DFT results

scalar-relativistic PBE0 predicts that a free pair of neutral manganese and krypton atoms (lowest electronic state found, head-on collision, by centre-of-mass energy) (remark: not checked against measurements) has a distance of closest approach r0 at E = 1 eV of 2.418 angstrom, a distance of closest approach r0 at E = 3 eV of 1.998 angstrom, a distance of closest approach r0 at E = 10 eV of 1.641 angstrom, a distance of closest approach r0 at E = 30 eV of 1.339 angstrom, a distance of closest approach r0 at E = 100 eV of 1.041 angstrom and a distance of closest approach r0 at E = 300 eV of 0.804 angstrom.

HSE06 on r2SCAN+rVV10 geometries gives a free-standing (001) film of 6 cation layers cut from monoclinic (P21/c) HfO2 (1×2 cell, bare) (remark: not checked against measurements; the k-mesh can miss a band edge) a mean ionization potential (IP) of the top and bottom surfaces of 8.77 eV, an electron affinity averaged over both surfaces of 3.01 eV and a calculated VBM–CBM gap (counting any surface states) of 5.76 eV.